Simulation summary

Crystal & Space group & Case & Functional & Theoretical band gap [eV] \\
\hline
triclinic Hg$_{4}$Cd$_{2}$Se$_{3}$S$_{3}$ & P1 & - & M08-HX & 2.97 \\
orthorhombic FeC$_{4}$O$_{4}$ & Ibam & uniaxial strain ε = -2% along [100] & optB88-vdW & 2.12 \\